Sc2S3 (space group C2/m) (at 300 K) was studied in r2SCAN meta-GGA, where its κ_ph ∥ a equals 5.8 W m⁻¹ K⁻¹, its lattice thermal conductivity along the b axis equals 5.4 W m⁻¹ K⁻¹ and its κ_ph ∥ c equals 4.8 W m⁻¹ K⁻¹.
SrNi(SeO4)2 (space group R-3) (at 300 K) was studied in r2SCAN+U, where its κ_ph ∥ a equals 1.8 W m⁻¹ K⁻¹, its lattice thermal conductivity along the b axis equals 1.8 W m⁻¹ K⁻¹ and its κ_ph ∥ c equals 1.4 W m⁻¹ K⁻¹.
RhF4 (space group Fdd2) (at 300 K) was studied in r2SCAN meta-GGA, where its κ_ph ∥ a equals 4.9 W m⁻¹ K⁻¹, its lattice thermal conductivity along the b axis equals 6.8 W m⁻¹ K⁻¹ and its κ_ph ∥ c equals 3.1 W m⁻¹ K⁻¹.
Within r2SCAN+U, SrMn2F6 (space group P-31m) (at 300 K) is found to have a κ_ph ∥ a of 3.3 W m⁻¹ K⁻¹, a lattice thermal conductivity along the b axis of 3.3 W m⁻¹ K⁻¹ and a κ_ph ∥ c of 2.6 W m⁻¹ K⁻¹.
Ba2NdAlO5 (space group P21) (at 300 K) was studied in r2SCAN meta-GGA, where its lattice thermal conductivity κ_L equals 0.97 W m⁻¹ K⁻¹, its phonon thermal conductivity of the isotopically pure crystal equals 0.97 W m⁻¹ K⁻¹, its κ_L at 100 nm grain size equals 0.93 W m⁻¹ K⁻¹, its thermal diffusivity α (lattice only) equals 0.48 mm²/s, its constant-volume volumetric heat capacity ρc_v equals 2.02 MJ/(m³ K) and its heat-capacity-weighted phonon–phonon linewidth in per cent of frequency equals 6.7.
orthorhombic TbMnO3 (at 600 K) was studied in r2SCAN+U, where its lattice thermal conductivity κ_L equals 3.1 W m⁻¹ K⁻¹, its phonon thermal conductivity of the isotopically pure crystal equals 3.2 W m⁻¹ K⁻¹, its κ_L at 100 nm grain size equals 2.6 W m⁻¹ K⁻¹, its thermal diffusivity α (lattice only) equals 0.93 mm²/s, its constant-volume volumetric heat capacity ρc_v equals 3.40 MJ/(m³ K) and its heat-capacity-weighted phonon–phonon linewidth in per cent of frequency equals 4.1.
Within r2SCAN meta-GGA, L12 Ni3Cu (at 600 K) (remark: metallic, and in good metals electrons carry most of the heat; by PBEsol, their part is 320 W/(m K) at 300 K; the lattice part leaves out scattering by electrons, so may be too high) is found to have a lattice thermal conductivity κ_L of 11 W m⁻¹ K⁻¹, a phonon thermal conductivity of the isotopically pure crystal of 11 W m⁻¹ K⁻¹, a κ_L at 100 nm grain size of 9.7 W m⁻¹ K⁻¹, a thermal diffusivity α (lattice only) of 2.9 mm²/s, a constant-volume volumetric heat capacity ρc_v of 3.79 MJ/(m³ K) and a heat-capacity-weighted phonon–phonon linewidth in per cent of frequency of 1.9.
Within r2SCAN meta-GGA, Tb2Cu(SO4)2(TeO3)2 (space group P-1) (at 300 K) is found to have a κ_ph ∥ a of 2.7 W m⁻¹ K⁻¹, a lattice thermal conductivity along the b axis of 1.9 W m⁻¹ K⁻¹ and a κ_ph ∥ c of 2.0 W m⁻¹ K⁻¹.
alpha-VTeO4 (space group P2_1/c) (at 600 K) was studied in r2SCAN+U+rVV10, where its κ_ph ∥ a equals 1.9 W m⁻¹ K⁻¹, its lattice thermal conductivity along the b axis equals 2.3 W m⁻¹ K⁻¹ and its κ_ph ∥ c equals 4.6 W m⁻¹ K⁻¹.
Within r2SCAN+U+rVV10, Rb3W2Cl9 (space group P6_3/mmc) (at 300 K) is found to have a lattice thermal conductivity κ_L of 0.42 W m⁻¹ K⁻¹, a phonon thermal conductivity of the isotopically pure crystal of 0.43 W m⁻¹ K⁻¹, a κ_L at 100 nm grain size of 0.39 W m⁻¹ K⁻¹, a thermal diffusivity α (lattice only) of 0.29 mm²/s, a constant-volume volumetric heat capacity ρc_v of 1.45 MJ/(m³ K) and a heat-capacity-weighted phonon–phonon linewidth in per cent of frequency of 7.7.
Within r2SCAN meta-GGA, CuBSeS (space group I2_12_12_1) (at 600 K) is found to have a lattice thermal conductivity κ_L of 3.2 W m⁻¹ K⁻¹, a phonon thermal conductivity of the isotopically pure crystal of 3.3 W m⁻¹ K⁻¹, a κ_L at 100 nm grain size of 2.0 W m⁻¹ K⁻¹, a thermal diffusivity α (lattice only) of 1.3 mm²/s, a constant-volume volumetric heat capacity ρc_v of 2.54 MJ/(m³ K) and a heat-capacity-weighted phonon–phonon linewidth in per cent of frequency of 4.1.
CaMg2ZnF8 (space group Cmmm) (at 600 K) was studied in r2SCAN meta-GGA, where its κ_ph ∥ a equals 3.4 W m⁻¹ K⁻¹, its lattice thermal conductivity along the b axis equals 2.5 W m⁻¹ K⁻¹ and its κ_ph ∥ c equals 4.0 W m⁻¹ K⁻¹.
Within r2SCAN meta-GGA, Hf2Ni2InBi (space group I-42d) (at 300 K) is found to have a lattice thermal conductivity κ_L of 13 W m⁻¹ K⁻¹, a phonon thermal conductivity of the isotopically pure crystal of 13 W m⁻¹ K⁻¹, a κ_L at 100 nm grain size of 7.0 W m⁻¹ K⁻¹, a thermal diffusivity α (lattice only) of 6.2 mm²/s, a constant-volume volumetric heat capacity ρc_v of 2.04 MJ/(m³ K) and a heat-capacity-weighted phonon–phonon linewidth in per cent of frequency of 0.67.
La3FeO6 (space group Cmc2_1) (at 300 K) was studied in r2SCAN+U, where its κ_ph ∥ a equals 2.9 W m⁻¹ K⁻¹, its lattice thermal conductivity along the b axis equals 2.5 W m⁻¹ K⁻¹ and its κ_ph ∥ c equals 4.0 W m⁻¹ K⁻¹.
La3MnFeS7 (space group P6_3) (at 300 K) was studied in r2SCAN meta-GGA, where its κ_ph ∥ a equals 1.5 W m⁻¹ K⁻¹, its lattice thermal conductivity along the b axis equals 1.5 W m⁻¹ K⁻¹ and its κ_ph ∥ c equals 2.0 W m⁻¹ K⁻¹.
CdSiN2 (space group Pna2_1) (at 600 K) was studied in r2SCAN meta-GGA, where its lattice thermal conductivity κ_L equals 11 W m⁻¹ K⁻¹, its phonon thermal conductivity of the isotopically pure crystal equals 11 W m⁻¹ K⁻¹, its κ_L at 100 nm grain size equals 5.1 W m⁻¹ K⁻¹, its thermal diffusivity α (lattice only) equals 3.6 mm²/s, its constant-volume volumetric heat capacity ρc_v equals 3.07 MJ/(m³ K) and its heat-capacity-weighted phonon–phonon linewidth in per cent of frequency equals 1.8.